Within MS0, Cs2SrMgBr6 [Fm-3m] is found to have an E_form of -2.05 eV per atom.
Ga2Se2Te [I41md] was studied in r2SCAN meta-GGA, where its E_form equals -0.62 eV per atom.
Sr4ZrPb3O12 [P-1] was studied in DFT (PBEsol), where its E_form equals -2.20 eV per atom.
orthorhombic Cu₅As [Cmmm, #65] was studied in DFT-LDA (remark: doubtful: it includes the strain energy of another functional's geometry), where its E_form equals 0.02 eV per atom.
Within HSE06 hybrid DFT, rhombohedral Pd₂AgB [R3m, #160] (remark: doubtful: it includes the strain energy of another functional's geometry) is found to have an E_form of -0.24 eV per atom.
Within DFT (PBEsol), rhombohedral CsKSe [R3̄m, #166] is found to have an E_form of -1.08 eV per atom.
hexagonal Ta₄C₂SiGe [P6̄m2, #187] was studied in PET-OMat-S (machine-learned potential), where its E_form equals -0.53 eV per atom.
Within DFT (PBEsol), La2YTi [Pmmm] is found to have an E_form of 0.20 eV per atom.
Within PET-OMat-S (machine-learned potential), L12 CrPd₃ [Pm3̄m, #221] (remark: not the ground state) is found to have an E_form of -0.09 eV per atom.
tetragonal MgCdHg₂S₄ [I4̄2m, #121] was studied in HSE06 hybrid DFT, where its E_form equals -0.71 eV per atom.
TiWPtAl5 [Pmm2] was studied in HSE06 hybrid DFT, where its E_form equals -0.46 eV per atom.
Within optPBE-vdW, monoclinic Cd₆SeSTe₄ [C2, #5] is found to have an E_form of -0.41 eV per atom.